Computed values

Experimentally, GeSb2Te4 (layered tetradymite-like, R-3m) has a formation enthalpy of -79.14 kJ/mol (298 K, silver-saturated, extrapolated from 455-505 K, EMF of galvanic cells). At the PBE level, GeSb2Te4 (I-4m2) shows a ΔH_f of -0.01 eV/atom.
According to SevenNet-l3i5 (machine-learned potential), In6P3As2Sb (P-4m2, #115) has a ΔH_f of -0.21 eV/atom.
At the PBEsol level, TiWSi (P-62m, #189) shows a ΔH_f of -0.52 eV/atom.
According to PBE+D3(BJ), NbW2MoS8 (P-6m2, #187) has a ΔH_f of -1.01 eV/atom.
At the AM05 level, CuAuO2 (R-3m) shows a ΔH_f of 0.06 eV/atom.
According to r²SCAN, Ga2AlP2As (I-4m2) (remark: doubtful: it includes the strain energy of another functional's geometry) has a ΔH_f of -0.57 eV/atom.
At the SevenNet-l3i5 (machine-learned potential) level, cubic RbPbI3 (Pm-3m) shows a ΔH_f of -1.06 eV/atom.
According to PBE, a 2D slab of BiSbSeTe2 has a ΔH_f of -0.22 eV/atom.
According to PBE, V2Al3C4 (P63/mmc) has a ΔH_f of -0.11 eV/atom.
At the LDA level, VGeSi (I4mm, #107) shows a ΔH_f of -0.33 eV/atom.
At the PBEsol level, WMn (Pm-3m) (remark: not the ground state) shows a ΔH_f of 0.11 eV/atom.
At the LDA level, AgInBr4 (P3m1, #156) shows a ΔH_f of -0.70 eV/atom.
At the PBEsol level, PdNiSi2 (Pmc2_1, #26) (remark: doubtful: it includes the strain energy of another functional's geometry) shows a ΔH_f of -0.58 eV/atom.
At the r²SCAN level, Zr3VTi4Si8 (Pmm2, #25) (remark: doubtful: it includes the strain energy of another functional's geometry) shows a ΔH_f of -0.47 eV/atom.
According to MS2, ScPb2NbO6 (Pmm2) has a ΔH_f of -2.38 eV/atom.
According to LDA, Mg3Zn5O8 (C2, #5) (remark: doubtful: it includes the strain energy of another functional's geometry) has a ΔH_f of -2.10 eV/atom.
At the revPBE level, Zr2Al3C4 (P6_3/mmc, #194) (remark: doubtful: it includes the strain energy of another functional's geometry) shows a ΔH_f of -0.53 eV/atom.
At the PBE+D2 level, Co3Sn2S2 (R-3m) (spins ferromagnetic) (remark: doubtful: it includes the strain energy of another functional's geometry) shows a ΔH_f of -0.42 eV/atom.
According to PBE, Cr4Zr2Si5 (Ibam) has a ΔH_f of -0.55 eV/atom.
According to PET-OMat-S (machine-learned potential), Ni3Sn3Sb (Cm, #8) has a ΔH_f of -0.23 eV/atom.
At the PET-OMAD-S+D3(BJ) (machine-learned potential) level, MgCdPI (P3m1, #156) shows a ΔH_f of -0.47 eV/atom.
At the PBEsol+D3 level, Ag4Br3Cl (Pm-3m, #221) shows a ΔH_f of -0.46 eV/atom.
According to PBE, VNbCN (R3m, #160) has a ΔH_f of -0.78 eV/atom.
Measurements on SiC (cubic, beta, F-43m) find a formation enthalpy of -65.3 kJ/mol (298.15 K). At the RPBE level, carborundum (P3m1, #156) (remark: doubtful: it includes the strain energy of another functional's geometry) shows a ΔH_f of -0.23 eV/atom.
In the lab, CoSi (P213) shows a formation enthalpy of -100 kJ/mol (298 K). At the PBEsol level, CsCl-type CoSi (Pm-3m) shows a ΔH_f of -0.53 eV/atom.
According to PET-OMat-S+D3(BJ) (machine-learned potential), Ga4Se3S (R3m, #160) has a ΔH_f of -0.59 eV/atom.
According to PBE, Hf2W2CN3 (P-6m2, #187) (remark: doubtful: it includes the strain energy of another functional's geometry) has a ΔH_f of -0.66 eV/atom.
At the PBE level, NbMoN2 (P-6m2, #187) shows a ΔH_f of -0.78 eV/atom.
According to r2SCAN+rVV10, Cs2PbCdBr6 (Pmm2, #25) (remark: doubtful) has a ΔH_f of -1.65 eV/atom.
According to LDA, YGaN2 (P3m1, #156) has a ΔH_f of -1.16 eV/atom.
According to MACE-MPA-0 (machine-learned potential), CdSnSe2 (P4/nmm, #129) (remark: doubtful: it includes the strain energy of another functional's geometry) has a ΔH_f of -0.27 eV/atom.
At the PBEsol level, NbTaSi2 (Pmm2) shows a ΔH_f of -0.39 eV/atom.